DFT results

- Si(100)-(2×1), with one H on each dimer atom, carrying the product of Si-H* + RuCpEt(CO)2 → Si-RuEt(CO)2* + CpH, reaction RuEt(CO)2* + H2 → RuH(CO)2* + C2H6 (with further changes of bonds), 1.18 nm² supercell: r²SCAN+rVV10 (remark: other bonds change too) length of the Ru-H bond created by the reaction, measured in the product 1.76 Å
- amorphous Al$_{2}$O$_{3}$ film with TiN(001) top and bottom electrodes and 5.2 × 10¹⁴ cm⁻² of extra oxygen, O atom (bonded to 3 Al at 1.89 to 2.05 Å and 1 Ti at 2.21 Å; 2.3 Å from the defect's centre; 2.1 Å into the amorphous Al2O3 from the electrode's outer plane) at an O vacancy (3.9 Å into the amorphous Al2O3 from the electrode's outer plane) in a stack: PBEsol ΔSCF on r²SCAN geometries (remark: atoms' shifts narrowly missed their lab check; one small model of the interface; the stack has a lower, rebuilt form; the oxide's binding energies are probably too high) O 1s binding energy relative to the Fermi level, calibrated to one measured line 530.69 eV
- dissociation of adsorbed MoF$_{6}$ into adsorbed MoF$_{5}$ and F on H-precovered Mo(110) (5.3 H atoms per nm²), surface cell area 1.12 nm²: harmonic transition-state theory on RPBE//rev-vdW-DF2 (remark: any barrier to entering the layer is left out; DFT didn't follow the whole path; the saddle is mainly another motion than the bond's breaking; may be too fast, as any rise to the separated fragments isn't counted; further bonds break past the saddle) log10 of the reactive sticking coefficient at 300 °C, neglecting site blocking by the layer 0.0
- scandium-doped tetragonal Hf$_{0.5}$Zr$_{0.5}$O$_{2}$ (space group P42/nmc) with Sc on 12.5% of its cation sites and compensating vacancies on 3.12% of its O sites, fully relaxed, single Hf$_{14}$Zr$_{14}$Sc$_{4}$O$_{62}$ SQS: r²SCAN+rVV10 (remark: this method missed its lab check) direction-averaged clamped-strain static permittivity 41.0, lowest principal static dielectric constant at constant strain 20.1, intermediate principal value of the clamped static dielectric tensor 48.8, highest principal static k value at fixed strain 54.2